Compound, Space group, Theory, Result
GaInNAs, P3m1, PET-OMat-S (machine-learned potential), elastic constant C44 26.65 GPa; highest zone-centre vibration of the computed cell 499.1 cm⁻¹
HgGeO3, R-3c, MACE-MPA-0 (machine-learned potential), elastic constant C44 61.41 GPa; highest zone-centre vibration of the computed cell 605.1 cm⁻¹; Poisson's ratio (Hill average) 0.299; longitudinal speed of sound in a polycrystal 5.357 km/s; transverse speed of sound in a polycrystal 2.866 km/s; elastic Debye temperature 424.0 K
ordered Ta0.5Nb0.5C, P-6m2, PET-MAD-S 1.6 (machine-learned potential), elastic constant C44 28.93 GPa; highest zone-centre vibration of the computed cell 595.3 cm⁻¹
LaCeBr6, P-6, MACE-MPA-0 (machine-learned potential), elastic constant C44 22.53 GPa; highest zone-centre vibration of the computed cell 154.0 cm⁻¹